Rb2PdC2 (space group #164) / rSCAN / electron effective mass m* 0.45 mₑ
Ce3TiO8 (space group #123) / DFT-PBE / electron effective mass m* 1.96 mₑ
Zn3Sc2O6 (space group #160) / DFT-PBE / electron effective mass m* 0.34 mₑ
LiC (space group Immm), +2% biaxial strain in the (001) plane, other dimensions held / GLLB-SC / electron effective mass m* 0.80 mₑ
PbSn3O4 (space group #8) / rev-vdW-DF2 / electron effective mass m* 0.31 mₑ
MgO (space group Fm-3m), at 4.5 GPa / DFT-r2SCAN / electron effective mass m* 0.37 mₑ
orthorhombic germanium selenide / rev-vdW-DF2 / electron effective mass m* 0.23 mₑ
Li2PdBr4 (space group P4/mmm) / DFT-r2SCAN / electron effective mass m* 0.61 mₑ
BaCaSb4O12 (space group #162) / DFT-PBE / electron effective mass m* 0.41 mₑ
InGaN2 (space group Cm), +1.6% uniaxial strain along [100] / DFT-PBE (remark: doubtful: the gap is so narrow that the bands may be inverted) / electron effective mass m* 0.05 mₑ
TlO4Cl (space group #216), +2.25% biaxial strain in (110), no Poisson relaxation / DFT (LDA) (remark: doubtful) / electron effective mass m* 0.74 mₑ
AlGaP2 (space group P-4m2) / DFT-PBEsol (remark: doubtful) / electron effective mass m* 0.42 mₑ